1. Ru(dmpd)2 adsorbed on Ru(10-11), dmpd: 2,4-dimethylpentadienyl: rev-vdW-DF2 adsorbate C–H bond length 1.14 Å
2. [Zn(CH2N5)2(OH)(H2O)]- (solvent: water), tetrahedral, singlet, ligand bound by 2 ring N; ligand, in any protonation state: 5-aminotetrazolate: B3LYP-D4/C-PCM with 12 explicit outer waters mean Zn–N_ring bond distance 2.026 Å, mean zinc–oxygen distance for coordinated OH⁻ 1.924 Å, average Zn–OH₂ bond length 2.077 Å, nHB donated to outer-shell waters 5, H-bond count with outer waters (solute as acceptor) 10